Simulation summary

4H-SiC (P63mc), vanadium (V, which isn't a vacancy) on Si's site next to a vacancy of Si, on the hexagonal site of Si and the quasi-cubic site of Si, net spin 0 μB at charge +1 and 1 μB at charge 0, in a metastable form at charge +1 by DFT-HSE06 (remark: the same atoms are lower as another defect; the spin is unsure; may be a broken-symmetry spin state; such values missed their lab check) -> relaxation energy (charge +1, from the geometry of charge 0) 0.24 eV, Huang Rhys factor (charge +1, from the geometry of charge 0) 3.5, effective phonon energy (charge +1, along the +1/0 configuration coordinate) 56 meV, relaxation energy (charge 0, from the geometry of charge +1) 0.28 eV, Huang Rhys factor (charge 0, from the geometry of charge +1) 4.0, effective phonon energy (charge 0, along the +1/0 configuration coordinate) 60 meV
silicon, complex formed by germanium at a substitutional site and tellurium at a substitutional site, total magnetic moment 1 μB for q = +1 and 0 μB for q = 0 by DD-r²SCAN (remark: depends on the cell's size; such values missed their lab check) -> relaxation energy (charge +1, from the geometry of charge 0) 0.02 eV, Huang Rhys factor (charge +1, from the geometry of charge 0) 0.56, effective phonon energy (charge +1, along the +1/0 configuration coordinate) 28 meV, relaxation energy (charge 0, from the geometry of charge +1) 0.01 eV, Huang Rhys factor (charge 0, from the geometry of charge +1) 0.54, effective phonon energy (charge 0, along the +1/0 configuration coordinate) 27 meV
HfZrO4 (Pc), F on O's site next to interstitial H, on the O site with 1 Hf + 2 Zr neighbours at a mean 2.11 Å, net spin 1 μB at charge +1 and 0 μB at charge 0, in a metastable form at charge 0 by DD-r²SCAN (remark: one charge is never the lowest (negative U); such values missed their lab check) -> relaxation energy (charge +1, from the geometry of charge 0) 1.34 eV, Huang Rhys factor (charge +1, from the geometry of charge 0) 50, effective phonon energy (charge +1, along the +1/0 configuration coordinate) 23 meV, effective phonon energy (charge 0, along the +1/0 configuration coordinate) 26 meV
aluminum nitride, complex formed by aluminum-site scandium and an interstitial hydrogen atom, total magnetic moment 1 μB for q = 0 and 0 μB for q = -1 by DFT-r2SCAN (remark: one charge is never the lowest (negative U); such values missed their lab check) -> relaxation energy (charge 0, from the geometry of charge -1) 0.89 eV, Huang Rhys factor (charge 0, from the geometry of charge -1) 14, effective phonon energy (charge 0, along the 0/-1 configuration coordinate) 56 meV, relaxation energy (charge -1, from the geometry of charge 0) 1.17 eV, Huang Rhys factor (charge -1, from the geometry of charge 0) 16, effective phonon energy (charge -1, along the 0/-1 configuration coordinate) 67 meV
α-aluminum oxide, complex formed by aluminum-site germanium and an oxygen vacancy, total magnetic moment 0 μB for q = +1 and 1 μB for q = 0 by DD-r²SCAN (remark: such values missed their lab check) -> relaxation energy (charge +1, from the geometry of charge 0) 1.54 eV, Huang Rhys factor (charge +1, from the geometry of charge 0) 25, effective phonon energy (charge +1, along the +1/0 configuration coordinate) 53 meV, relaxation energy (charge 0, from the geometry of charge +1) 1.48 eV, Huang Rhys factor (charge 0, from the geometry of charge +1) 27, effective phonon energy (charge 0, along the +1/0 configuration coordinate) 47 meV
monoclinic HfO2 (P21/c), Ca on Hf's site next to interstitial H, net spin 1 μB at charge -2 and 0 μB at charge -3, in a metastable form at charge -2 by DD-r²SCAN (remark: one charge is never the lowest (negative U); the pair isn't bound at some charges; such values missed their lab check) -> relaxation energy (charge -2, from the geometry of charge -3) 1.79 eV, Huang Rhys factor (charge -2, from the geometry of charge -3) 56, effective phonon energy (charge -2, along the -2/-3 configuration coordinate) 29 meV, relaxation energy (charge -3, from the geometry of charge -2) 2.27 eV, Huang Rhys factor (charge -3, from the geometry of charge -2) 58, effective phonon energy (charge -3, along the -2/-3 configuration coordinate) 36 meV